Computed values

With band alignment in G0W0 (on r2SCAN's bands), we obtain for the HfCa2O4(111) surface (space group Pbam, #55) a quasiparticle ionisation energy (IE) from G_0W_0 of 6.61 eV and a G0W0 electron affinity of the most stable surface of 0.33 eV.

Calculations on Ti5In2Sb (space group I4/mmm) with r²SCAN yield an elongation of the equilibrium crystal habit of 1.16, a degree of flatness of the equilibrium particle shape of 1, an area-averaged γ of the equilibrium crystal shape (ECS) of 1.459 J m-2, a 5 nm particle formation energy of -0.129 eV per atom and an equilibrium morphology sphericity of 0.92.

With r²SCAN, we obtain for RbZn4P3 (space group P4/mmm) a ρ_calc of 4.43 g/cm3, an energy relative to the most stable decomposition products of -19 meV/atom and a cohesive energy (E_coh) of 2.51 eV per atom.

With r²SCAN, we obtain for Nb12CoBi3O36 (space group P1, #1) a ρ_calc of 5.72 g/cm3, an energy relative to the most stable decomposition products of 51 meV/atom and a cohesive energy (E_coh) of 6.23 eV per atom.